First-principles data

antipolar orthorhombic (Pbca) HfO2 with Gd on 6.25% of the cation sites and compensating vacancies on 1.56% of the O sites, clamped to the polar phase's (001) plane at +3% biaxial strain, in its own lowest orientation, one quasi-random Hf30Gd2O63 cell
functional: r2SCAN+rVV10
volume per cation site: 34.42 Å³
mean in-plane stress (positive if tensile): 10.5 GPa